Calculated properties

compound & space group & system & functional & remark & result & experiment \\
\hline
La$_4$Ti$_2$W$_7$O$_{27}$ (lanthanum titanium tungsten oxide) & P321 & - & DFT (r2SCAN) & the magnetic order is undecided & maximum local magnetic moment 0.25 μB; net magnetization 0.00 T; magnitude of the spin polarization at the Fermi level 0.00 %; ferromagnetic stabilization energy relative to the lowest competing magnetic order -0.8 meV per magnetic atom & - \\
LiRhPdSb (lithium rhodium palladium antimonide) & P4/nmm & - & DFT (r2SCAN) & - & current spin polarisation (positive for majority spin) 0.00 %; ω$_p$,min over all directions 4.54 eV; highest Drude plasma frequency along any direction 6.66 eV; product of bulk resistivity and electron mean free path 15.0 10⁻¹⁶ Ω m²; minimum ρλ over the transport axes 10.4 10⁻¹⁶ Ω m²; product of bulk resistivity and mean free path along the least favourable axis 19.3 10⁻¹⁶ Ω m² & - \\
Fe$_2$Si$_3$ (iron silicide) & P$\bar{4}$c2 & - & DFT (r2SCAN) & - & magnetic moment 0.0 Bohr magnetons per atom & - \\
Ni$_7$O$_8$ (nickel oxide) & Cmmm & double counting: following, bands: r2scan, kelvin: 600, wavelength: 633 & r2SCAN+DMFT at 600 K with no U on the anions, paramagnetic, from the conductivity under 0.5 eV & as a metal, which may be false & plasma energy from the DMFT conductivity integrated up to 0.5 eV 1.46 eV & - \\
chalcopyrite BeSiAs$_2$ & - & temperature: 300 & DFT (r2SCAN) & - & largest eigenvalue of κ$_{lat}$ (r2SCAN, phonon BTE, T = 300 K) 124.53 W/m·K; isotopically pure average lattice thermal conductivity at 300 K (r2SCAN, BTE) 124.71 W/m·K; four-phonon contribution to the total scattering rate of heat-carrying phonons at 300 K (BTE, r2SCAN) 14.1 %; thermal-conductivity-weighted median phonon mean free path at 300 K from r2SCAN BTE calculations 379.4 nm; a-axis lattice thermal conductivity at 300 K (r2SCAN, phonon BTE) 123.01 W/m·K; r2SCAN lattice thermal conductivity κ$_L$ in the b direction at 300 K from the phonon Boltzmann equation 123.01 W/m·K & - \\
ScGeTaN4 & P41 & - & a learned potential, harmonic, on a structure that the potential relaxed and DFT didn't & - & lowest Γ-point optical phonon frequency from a machine-learned potential (negative if imaginary) 74 1/cm; highest zone-centre mode wavenumber from an ML force field neglecting LO/TO splitting 832 1/cm; lowest phonon frequency at cell-doubling wavevectors from a machine-learning potential (negative if imaginary) 71 1/cm; MLIP minimum phonon frequency ω$_{min}$ (negative if imaginary, otherwise 0) 0 1/cm; phonon ω$_{max}$ (MLIP) 833 1/cm; average phonon frequency from a machine-learning interatomic potential 412 1/cm & - \\
Zr6NbN8 & Fm-3m & - & anisotropic Eliashberg theory in r2SCAN & - & r2SCAN superconducting critical temperature from the anisotropic Eliashberg equations 12.3 K & - \\
SmNi2P2 & I4/mmm & (116) surface, no spin & DFT (r2SCAN) & - & vacuum work function 3.7 eV & - \\
WAs$_2$ (tungsten arsenide) & C2/m & - & r2SCAN+rVV10 & - & D$_{calc}$ 10.96 g/cc; formation energy ΔE$_{cp}$ relative to the most competing phases 4 meV atom⁻¹; cohesive energy 4.93 eV/atom; density of states at the Fermi level 0.34 per eV per atom & - \\
In$_9$S$_{10}$ (indium sulfide) & P$\bar{3}$m1 & - & DFT (r2SCAN) & - & magnetic moment 0.0 Bohr magnetons per atom & - \\
BiMnSnO$_5$ (bismuth manganese tin oxide) & Pbam & - & r2SCAN+U & - & bulk elastic modulus 108 GPa & - \\
VOF & Pnma & temperature: 300 & hybrid DFT (HSE06) & without scattering by spins, k-mesh untested & lattice thermal conductivity (LTC) along the highest-LTC direction, HSE06-BTE, 300 K 26.98 W/m·K; direction-averaged LTC in the isotopically pure limit at 300 K (phonon BTE at the HSE06 level) 16.14 W/m·K; lattice thermal conductivity along the a axis at 300 K from the Boltzmann transport equation with HSE06 10.76 W/m·K; phononic thermal conductivity κ$_{ph}$ parallel to the crystallographic b axis at 300 K from the BTE at the HSE06 level 26.98 W/m·K; BTE-predicted c-direction phonon thermal conductivity κ$_{ph}$ at 300 K in HSE06 10.59 W/m·K & - \\
Ca$_4$GeTe$_5$ & R$\bar{3}$m & - & r2SCAN+rVV10 & - & G 29 GPa; Young modulus 71 GPa & - \\
TlBi$_2$SbTe$_2$I$_6$ & C2 & - & r2SCAN+rVV10 & - & bulk elastic modulus 11 GPa & - \\
BaFe3PtSb12 & R-3 & (4-3-11) surface, no spin & DFT (r2SCAN) & - & surface energy per unit area 1.0 J m⁻² & - \\
CdGe$_4$Te$_4$Se & P3m1 & - & r2SCANh & - & magnetic moment 0.0 Bohr magnetons per atom & - \\
BaTe$_2$ (barium telluride) & P6$_3$/mmc & - & HSE06+D3 & - & mean atomic volume 46 Å3/atom & - \\
Ag2GaAlTe4 & I-4 & - & DFT (r2SCAN) & - & D$_{calc}$ 5.56 g/cc; formation energy ΔE$_{cp}$ relative to the most competing phases 0 meV atom⁻¹; cohesive energy 3.04 eV/atom & - \\
Na$_4$WO$_5$ (sodium tungsten oxide) & P$\bar{1}$ & - & DFT (r2SCAN) & - & D$_{calc}$ 4.78 g/cc; formation energy ΔE$_{cp}$ relative to the most competing phases 26 meV atom⁻¹; cohesive energy 4.80 eV/atom & - \\
ordered AgIn$_{0.5}$Al$_{0.5}$Te$_2$ & Pmn2$_1$ & - & DFT (r2SCAN) & - & mean atomic volume 32 Å3/atom & - \\
Na4SnP6O18 & P1 & - & r2SCAN+rVV10 & - & G 27 GPa; Young modulus 68 GPa & - \\
Li$_2$SnSe$_2$Cl$_2$ & R$\bar{3}$m & gap: HSE06 & r2SCAN with the gap of HSE06, with independent particles & - & absorber thickness for OD = 3 at λ = 193 nm 82 nm; film refractive index at 193 nm 2.03; optical constant k of the film at 193 nm 1.28 & - \\
Gd$_3$Y$_5$O$_{12}$ (gadolinium yttrium oxide) & P1 & - & hybrid DFT (HSE06) & - & calculated min. direct gap 5.44 eV & - \\
GaAsO$_4$ & Cmmm & temperature: 300 & Boltzmann equation in r2SCAN & - & isotropic average of the lattice thermal conductivity at 300 K at the r2SCAN level 30.8 W/m·K; lowest directional κ$_L$ at 300 K (r2SCAN, phonon BTE) 13.59 W/m·K; anisotropy factor κ$_{lat}$(max)/κ$_{lat}$(min) at T = 300 K from the BTE with the r2SCAN meta-GGA 3.06; average frequency-normalised phonon linewidth at 300 K (Boltzmann transport, r2SCAN) 1.16 %; relative coherence contribution to the lattice thermal conductivity at 300 K (BTE, r2SCAN) 0.90 % & - \\
ordered CaIn$_{0.5}$Ga$_{0.5}$ & Fm$\bar{3}$m & - & DFT (PBEsol) & - & magnetic moment 0.0 Bohr magnetons per atom & - \\
GaSbO$_4$ & Cmmm & - & DFT (r2SCAN) & - & mean linear thermal expansion coefficient at 300 K within the full quasi-harmonic approximation (r2SCAN) 5.4 10⁻⁶/K; degree of cancellation of the positive thermal expansivity contribution by negative-γ phonon modes at T = 300 K (r2SCAN meta-GGA) 1 %; r2SCAN lattice thermal conductivity to linear CTE ratio κ$_L$/α at 300 K 6.25 MW/m & - \\
Na$_4$Ag$_2$O (sodium silver oxide) & I4/mmm & (101) surface plane & DFT (r2SCAN) & - & vacuum work function 2.5 eV & - \\
Rb2BaGeTe4 & P2_13, cubic & - & r2SCAN+rVV10 & - & calculated energy band gap 1.2 eV & - \\
Ba$_5$Zr$_2$Ti$_2$WN$_{10}$ & P4 & - & r2SCAN+rVV10 & - & bulk elastic modulus 114 GPa & - \\
NaAgZnSiS4 & Pc & - & r2SCAN+rVV10 & - & mean atomic volume 21 Å3/atom & - \\
IrPS & P2$_1$3 & - & DFT (r2SCAN) & - & D$_{calc}$ 9.31 g/cc; formation energy ΔE$_{cp}$ relative to the most competing phases 14 meV atom⁻¹; cohesive energy 5.36 eV/atom & IrPS (pyrite type): density 9.4 g/cm³ (298 K, X-ray density) \\
PbLa$_2$Ti$_4$O$_{12}$ (lead lanthanum titanium oxide) & Amm2 & - & hybrid DFT (HSE06) & without LO-TO splitting & highest phonon wavenumber at q = 0 (without LO–TO splitting) 849 1/cm & - \\